First-principles data

According to DFT-r2SCAN, tetragonal In2MgSe4 (space group I-4) (remark: without LO-TO splitting) has a highest Γ-point phonon frequency of 287 cm-1. According to DFT-r2SCAN, Cd2Si2PSbAs2 (space group C2) (+2% uniaxial strain along [010], other dimensions held) (remark: without LO-TO splitting) has a highest Γ-point phonon frequency of 436 cm-1.